First-principles data

| Compound | Space group | Case | Method | Mean density of states in a window of roughly ±0.4 eV centred on EF [states/eV per atom] |
|---|---|---|---|---|
| AlLa9Sn2 | P4/mmm | substitutional Pb impurity at the Sn site (Pb_Sn), site fraction 1/4 | AM05 | 1.233 |